{"formula": "trigonal Zn4GeSiO8", "sg": "P3m1", "case": "nitrogen substituting for oxygen (N_O) (site 3 of 4), 1 in every 16 substituted", "xc": "DFT-PBEsol", "total spin magnetic moment of the cell [μ_B]": 1, "largest atomic spin magnetic moment [μ_B]": 0.185}
{"formula": "trigonal InGaAs2 (indium gallium arsenide)", "sg": "P3m1", "case": "neutral interstitial arsenic (As_i), 36-atom host supercell", "xc": "DFT-HSE06", "remark": "doubtful", "total spin magnetic moment of the cell [μ_B]": 1}
{"formula": "cristobalite-like boron orthophosphate", "case": "tin substituting for phosphorus (Sn_P), 1 in every 5 substituted", "xc": "DFT-PBEsol", "total spin magnetic moment of the cell [μ_B]": 1, "largest atomic spin magnetic moment [μ_B]": 0.137}
{"formula": "trigonal lanthanum lutetium oxide", "sg": "P3m1", "case": "hafnium substituting for lutetium (Hf_Lu) (site 2 of 3), x_Hf = 11.1%", "xc": "optB88-vdW", "remark": "doubtful", "total spin magnetic moment of the cell [μ_B]": 0.462, "largest atomic spin magnetic moment [μ_B]": 0.086}
{"formula": "rock-salt nickelous oxide", "case": "aluminum substituting for nickel (Al_Ni), x_Al = 25%", "xc": "DFT-PBE", "remark": "not the ground state; doubtful", "total spin magnetic moment of the cell [μ_B]": 5.059, "largest atomic spin magnetic moment [μ_B]": 1.416}
{"formula": "kalsilite (KAlSiO4)", "sg": "P63", "case": "Fe substituting for Si, 1 in 6", "xc": "DFT-r2SCAN", "total spin magnetic moment of the cell [μ_B]": 3.999, "largest atomic spin magnetic moment [μ_B]": 3.327}
{"formula": "monoclinic BaScO2I", "sg": "C2/c", "case": "selenium substituting for iodine (Se_I), 1 in every 6 substituted", "xc": "DFT-r2SCAN", "total spin magnetic moment of the cell [μ_B]": 1, "largest atomic spin magnetic moment [μ_B]": 0.714}
{"formula": "orthorhombic InAlAsP", "sg": "Pmm2", "case": "neutral aluminum antisite on the arsenic site (Al_As), 32-atom host supercell", "xc": "DFT-r2SCAN", "remark": "doubtful", "total spin magnetic moment of the cell [μ_B]": 0.212, "largest atomic spin magnetic moment [μ_B]": 0.022}
{"formula": "monoclinic Ge3SiO8", "sg": "C2", "case": "neutral germanium-site vacancy (V_Ge) (site 2 of 2), 24-atom host supercell", "xc": "DFT-PBEsol", "total spin magnetic moment of the cell [μ_B]": 4, "largest atomic spin magnetic moment [μ_B]": 0.789}
{"formula": "aluminium trichloride", "case": "silicon substituting for aluminum (Si_Al) in a sheet, 1 in every 8 substituted", "xc": "DFT-PBE", "total spin magnetic moment of the cell [μ_B]": 1, "largest atomic spin magnetic moment [μ_B]": 0.299}
{"formula": "rhombohedral In2Al2P3As", "sg": "R3m", "case": "neutral indium-site vacancy (V_In) (next to 4 P), 32-atom host supercell", "xc": "vdW-DF-cx", "remark": "doubtful", "total spin magnetic moment of the cell [μ_B]": 0.909}
{"formula": "monoclinic hafnium trisulphide", "sg": "P21/m", "case": "iodine substituting for sulfur (I_S) (site 1 of 3), 4.17% I-doped, under +1.5% (001) epitaxial strain", "xc": "DFT (LDA)", "remark": "doubtful", "total spin magnetic moment of the cell [μ_B]": 0.214, "largest atomic spin magnetic moment [μ_B]": 0.072}
{"formula": "orthorhombic HfTi2GeO8", "sg": "Cmm2", "case": "neutral oxygen-site vacancy (V_O) (site 2 of 4), 24-atom host supercell", "xc": "DFT-PBEsol", "remark": "doubtful", "total spin magnetic moment of the cell [μ_B]": 0.261, "largest atomic spin magnetic moment [μ_B]": 0.089}
{"formula": "NaBiF4", "sg": "R-3m", "case": "Cd substituting for Bi, 1 in 4", "xc": "DFT (LDA)", "remark": "doubtful: the moment doesn't fit the electron count, so bands are partly filled on this k-mesh", "total spin magnetic moment of the cell [μ_B]": 0.855, "largest atomic spin magnetic moment [μ_B]": 0.061}
{"formula": "indium mononitride", "case": "silicon substituting for nitrogen (Si_N), doped at 1 in 18, biaxially strained by -1.5% in the (0001) plane", "xc": "DFT (LDA)", "remark": "doubtful", "total spin magnetic moment of the cell [μ_B]": 0.000, "largest atomic spin magnetic moment [μ_B]": 0.000}
{"formula": "HfSSe", "sg": "R3m", "case": "P substituting for Se (site 2 of 2), 1 in 8", "xc": "RPBE", "remark": "doubtful", "total spin magnetic moment of the cell [μ_B]": 0.481, "largest atomic spin magnetic moment [μ_B]": 0.117}